DFT results

compound; symmetry; system; theory; remark; result
cadmium chloride; No. 166; -; r2SCAN+D4; doubtful; harmonic mean of the directional hole effective masses 1.335 m_0
WMoO₄; No. 8; -; PBE; -; harmonic mean of the directional hole effective masses 0.479 m_0
Si2COS; Cc; -; PBEsol; doubtful; harmonic mean of the directional hole effective masses 1.646 m_0
In₃AlO₆; No. 146; -; PBEsol; doubtful; harmonic mean of the directional hole effective masses 2.634 m_0
Cd₁₀SeSTe₈; No. 6; -; r²SCAN; -; "harmonic mean of the directional hole effective masses 0.218 m_0; ΔE_mix vs. Cm Cd₅STe₄ and Cm Cd₅SeTe₄ -0.448 meV atom⁻¹"
ScHO₂; No. 36; isolated sheet, 1-layer slab; rev-vdW-DF2; -; harmonic mean of the directional hole effective masses 0.783 m_0
SnBiSbTe₄; No. 160; -; optB88-vdW; doubtful: the gap is so narrow that the bands may be inverted; harmonic mean of the directional hole effective masses 0.070 m_0
Pb₄SO₃; No. 6; -; r²SCAN; -; harmonic mean of the directional hole effective masses 1.531 m_0